DFT results

formula, case, theory, remark, result
β-Si3N4(0001) passivated by 6.0 NH2 and 6.0 NH per nm², "etch step (*N)2SiF2 + HF(g) + H2O(g) → (*N)SiF3 + *NH + H2O(g) (HF breaking the Si-N back bond, with H2O as the proton's relay; once the site has reacted with 1 HF; the site also has a dative bond to *NH2), surface unit cell of 1.50 nm²", RPBE//r2SCAN+rVV10, not checked against measurements; other bonds change too, "reaction energy from the separated reactants to the separated products, at the best site found -1.49 eV"
surface step Al(Me-amd)(C2H5)2(ads) → Al(Me-amd)(C2H5)(ads) + C2H5(ads) on the Al/Ru termination of RuAl(110), "Me-amd: N,N'-dimethylacetamidinate", RPBE//rev-vdW-DF2, this method puts whole depositions too far uphill, "reaction energy E_rxn, non-interacting separate adsorbates -0.60 eV"
reaction Al(Me-amd)Cl* → Al(Me-amd)* + Cl* on Al-terminated NiAl(100), "Me-amd: N,N'-dimethylacetamidinate", optB88-vdW//rev-vdW-DF2, this method puts whole depositions too far uphill, "reaction energy E_rxn, non-interacting separate adsorbates 0.10 eV"
"Ge(100)-(2×1), with one OH and one H on each dimer, and every OH on the same side of the row", "etch step (*Ge)2(*GeH)Ge(OH) + HBr(g) → (*Ge)2GeBr(OH) + *GeH2 (HBr breaking the Ge-Ge dimer bond), at the Ge that starts bonded to O at 1.80, Ge at 2.44, Ge at 2.45 and Ge at 2.51 Å, whose 2.51 Å bond breaks, 1.28 nm² cell", r2SCAN+rVV10, not checked against measurements, reaction energy from separated reactants to product -0.87 eV
a-SiOCN containing 11 at.% H (Si40O40N18C10H14 cell), "reaction Si-C + HBr → Si-Br + H-C of one molecule with one Si-C bond, averaged over 3 representative bonds", PBE0-D3(BJ) on r2SCAN+rVV10 geometries, the same calculation in r2SCAN+rVV10 missed its lab check on reaction energies; the glass is a bond-switching model; many such bonds gave no path, reaction energy relative to the gas-phase molecule and the pristine glass (negative = exothermic) 0.45 eV
a-Si:H with 10 at.% H (H12Si108 model), "reaction Si-H + HCl → Si-Cl + H2 of one molecule with one Si-H bond, d(Si–H) = 1.49 Å, site selected for a low-lying TS, Si attacked (Si–H 1.49 Å, Si–Si 2.40, 2.44, 2.47 Å), H leaving (bonded to 1 Si)", r2SCAN on r2SCAN+rVV10 geometries, the same calculation in r2SCAN+rVV10 missed its lab check on reaction energies; a learned potential made the glass; some cells of the glass have a lower form, "energy of reaction (referenced to the free gas and pristine glass, with the byproduct desorbed to the gas phase, negative when favorable) -0.45 eV"
α-quartz SiO2(0001) with 9.7 F per nm², "etch step (*O)2SiF2 + ClF3(g) → (*O)SiF3 + *OClF2 (ClF3 breaking the Si-O back bond), 1.44 nm² cell", HSE06-D3(BJ)//r2SCAN+rVV10, not checked against measurements, "E_rxn at the lowest-energy site found, separated reactants → product 0.51 eV"
clean anatase TiO2 (001) slab, "etch step HCl(g) → Cl (on 1 Ti) + H (on 1 O), with the surface's Ti-O parted (HCl splitting its H-Cl bond, starting over Ti and O), surface unit cell of 1.28 nm²", rev-vdW-DF2//r2SCAN+rVV10, "not checked against measurements; the surface is metastable, as it has a lower form", reaction energy from the separated reactants to the product -1.98 eV